DFT results

1. diamond cubic Si (space group Fd-3m), Se on Si's site: r2SCAN with HSE06 band edges (remark: unreliable, as a larger cell changes the relaxation energy greatly) mean phonon energy Eph for capture of an electron by the +2 charge state 42 meV
2. zinc-blende Ge0.5Si0.5 (space group F-43m, cubic), Se incorporated on the Ge sublattice: r2SCAN with HSE06 band edges (remark: unreliable, as a larger cell changes the relaxation energy greatly) mean phonon energy Eph for capture of an electron by the +2 charge state 35 meV